The (100) surface of MgAg2SiS4 (I-42m) (8.2 Å film) was studied in HSE06 hybrid DFT, where its mean nearest-neighbour (NN) spacing equals 2.233 Å, its slab thickness d between the centres of the outermost atoms equals 8.530 Å and its minimum nearest-neighbour distance equals 2.092 Å.
Within GGA-PBEsol, a thin film exposing the (110) face of Pd₈Te (approximately 12 Å thick, with Ni on the outermost Pd sites) is found to have a mean nearest-neighbour (NN) spacing of 2.538 Å, a vertical height h between the lowest and highest atoms of 9.062 Å and a substituent–host nearest-neighbor distance in the film of 2.409 Å.
Within r2SCAN meta-GGA, the (110) surface of V2CrCo (P4/mmm) (8.1 Å film) (remark: doubtful) is found to have a mean nearest-neighbour (NN) spacing of 2.440 Å, a slab thickness d between the centres of the outermost atoms of 6.290 Å and a minimum nearest-neighbour distance of 2.351 Å.
Mg₂NiSi (112̄0) (P6₃/mmc, hexagonal) (8.2-Å-thick slab) was studied in r2SCAN meta-GGA, where its mean nearest-neighbour (NN) spacing equals 2.500 Å, its slab thickness d between the centres of the outermost atoms equals 6.697 Å and its minimum nearest-neighbour distance equals 2.222 Å.